DFT results

With r²SCAN+rVV10, we obtain for the etch step *PtF3 + *F → PtF4(g) (the Pt is an adatom, and takes F from the terrace) on Pt(111) with 8.4 F per nm² on its terrace (1.07 nm² cell) a TS Bader partial charge on the reacting Pt atom of 1.25 e and a TS Bader partial charge on the reacting F atom of -0.54 e.